Simulation summary

## K₂PdO₆H₆ (R3̄, no. 148)
r²SCAN results
calculated E_g: 2.30 eV

## AuBa₂P₂ (C2/m, no. 12)
HSE06 results
calculated E_g: 0.20 eV

## BiMgO₅As (P1̄, no. 2)
GW (G0W0 from r²SCAN) results
calculated E_g: 5.73 eV

## CrNiMg₃₀O₃₂ (P4/mmm, no. 123)
r²SCAN+U results
calculated E_g: 0.83 eV